compound & space group & case & method & remark & highest phonon wavenumber at q = 0 (without LO–TO splitting) [cm^-1] \\
\hline
Li$_{2}$CaTiO$_{4}$ & #121 & - & PBEsol & without LO-TO splitting & 708 \\
ZrTiSnS$_{6}$ & #156 & -1% uniaxial strain along [11-20] & rVV10 & without LO-TO splitting & 351 \\
SbN$_{9}$ & #148 & at 2 GPa & rVV10 & without LO-TO splitting & 2116 \\
B$_{2}$AsSb & #160 & -1.5% uniaxial strain along [1-100] & r2SCAN & without LO-TO splitting & 682 \\